DFT results

hydroxylated monoclinic ZrO2(-111), with 4.5 bridging OH per nm², reaction O-H* + Ru(EtCp)2 → O-Ru(EtCp)* + EtCpH (Ru(EtCp)2 = bis(ethylcyclopentadienyl)ruthenium) at a full inhibitor layer of ethanol (bound by EtOH + OH* → C2H5O* + H2O; 4.5 per nm²), less one molecule per cell,, 1.33 nm² cell, gas at 10 Pa by transition-state theory on HSE06-D3(BJ)//r2SCAN+rVV10 (remark: not checked against measurements; with estimated vibrations) => activation energy for reaction out of the adsorbed state from the Arrhenius equation at 250 °C 2.43 eV, log10 of the rate constant from the adsorbed state in s⁻¹ at 250 °C -10.9, common logarithm of the rate coefficient for the reverse process (per second) at 250 °C 8.7, −k_B d ln k_des/d(1/T) of the gaseous product at 250 °C 0.88 eV, base-10 logarithm of the product desorption rate constant in s⁻¹ at 250 °C 11.5, log10 of the fraction of impinging molecules that react at 250 °C -20.5
amorphous Al2O3 with 7.2 OH per nm², reaction [C4H12NSi]* + Mo(C6H6)2 → [C4H12NSi]Mo(C6H6)* + C6H6 at a full inhibitor layer of bis(dimethylamino)dimethylsilane (bound by SiMe2(NMe2)2 + H* → SiC4H12N* + C2H7N; 1.8 per nm²), 1.11 nm² cell, gas at 10 Pa by transition-state theory on optB88-vdW//r2SCAN+rVV10 (remark: not checked against measurements; from a constrained structure, not a true saddle; one patch of a glass that a learned potential made; the slab has a lower form; the true top may be higher; with estimated vibrations) => activation energy for reaction out of the adsorbed state from the Arrhenius equation at 250 °C 2.25 eV, log10 of the rate constant from the adsorbed state in s⁻¹ at 250 °C -8.2
OH-terminated amorphous HfO2 (6.7 OH nm⁻²), reaction O-H* + MoO2Cl2 → O-MoO2Cl* + HCl at a full inhibitor layer of 3-hexyne (bound by hexyne + H* → C6H11*; 2.5 per nm²), surface cell area 1.19 nm², p = 10 Pa by transition-state theory on rev-vdW-DF2//r2SCAN+rVV10 (remark: not checked against measurements; an unconfirmed saddle; one patch of a glass that a learned potential made; with estimated vibrations) => activation energy for reaction out of the adsorbed state from the Arrhenius equation at 400 °C 0.62 eV, log10 of the rate constant from the adsorbed state in s⁻¹ at 400 °C 7.2, log10 of the fraction of impinging molecules that react at 400 °C -7.9
bare Ru(0001), reaction C5H7O2* + H2O → Hacac + OH* at a full inhibitor layer of acetylacetone (enol) (bound by Hacac → C5H7O2* + ½ H2; 2.5 per nm²), 1.57 nm² cell, gas at 10 Pa by transition-state theory on rev-vdW-DF2//r2SCAN+rVV10 (remark: r2SCAN+rVV10 missed its lab check on layers' densities and losses; a higher saddle may lie on the way) => activation energy for reaction out of the adsorbed state from the Arrhenius equation at 250 °C 0.60 eV, log10 of the rate constant from the adsorbed state in s⁻¹ at 250 °C 7.2, common logarithm of the rate coefficient for the reverse process (per second) at 250 °C 8.9, log10 of the fraction of impinging molecules that react at 250 °C -6.4
amorphous SiO2 with 4.1 OH per nm², reaction [C8H10O2Si]H* + RuO4 → [C8H10O2Si]ORuO2(OH)* at a full inhibitor layer of trimethoxy(phenyl)silane (bound by SiPh(OMe)3 + H* → SiC8H11O2* + CH4O; 2.1 per nm²), less one molecule per cell,, 1.45 nm² cell, gas at 10 Pa by transition-state theory on rev-vdW-DF2//r2SCAN+rVV10 (remark: not checked against measurements; a lower path may exist; one patch of a glass that a learned potential made; the reference layer relaxed to a lower form; the slab has a lower form; with estimated vibrations) => activation energy for reaction out of the adsorbed state from the Arrhenius equation at 250 °C 0.91 eV, log10 of the rate constant from the adsorbed state in s⁻¹ at 250 °C 2.9, common logarithm of the rate coefficient for the reverse process (per second) at 250 °C -4.3, log10 of the fraction of impinging molecules that react at 250 °C -9.0
bare Co(0001) slab, reaction EtOH → OEt* + H* (by O-H scission; EtOH = ethanol), surface cell area 0.84 nm², p = 10 Pa by transition-state theory on rev-vdW-DF2//r2SCAN+rVV10 (remark: this method missed its lab check on sticking probabilities; with estimated vibrations) => activation energy for reaction out of the adsorbed state from the Arrhenius equation at 250 °C 0.61 eV, log10 of the rate constant from the adsorbed state in s⁻¹ at 250 °C 6.9, common logarithm of the rate coefficient for the reverse process (per second) at 250 °C 0.6, log10 of the fraction of impinging molecules that react at 250 °C -4.1
bare Mo(110) slab, reaction Ru(C6H6)(chd) → C12H13Ru* + H* (by C-H scission; Ru(C6H6)(chd) = (benzene)(1,3-cyclohexadiene)ruthenium), surface cell area 1.12 nm², p = 10 Pa by transition-state theory on optB88-vdW//r2SCAN+rVV10 (remark: r2SCAN+rVV10 missed its lab check on sticking probabilities; crowded by its periodic images; the adsorbed molecule has a nearly broken bond) => activation energy for reaction out of the adsorbed state from the Arrhenius equation at 250 °C 1.48 eV, log10 of the rate constant from the adsorbed state in s⁻¹ at 250 °C -1.3
bare TiN(100), reaction MoOCl4 → MoOCl3* + Cl* at a full inhibitor layer of bis(dimethylamino)dimethylsilane (bound by SiMe2(NMe2)2 → SiC4H12N* + C2H6N*; 1.1 per nm²), 1.78 nm² cell, gas at 10 Pa by transition-state theory on rev-vdW-DF2//r2SCAN+rVV10 (remark: not checked against measurements; with estimated vibrations) => activation energy for reaction out of the adsorbed state from the Arrhenius equation at 400 °C 0.93 eV, log10 of the rate constant from the adsorbed state in s⁻¹ at 400 °C 6.2, common logarithm of the rate coefficient for the reverse process (per second) at 400 °C 12.5, log10 of the forward rate per site in s⁻¹ at 400 °C, ignoring the reverse reaction 4.1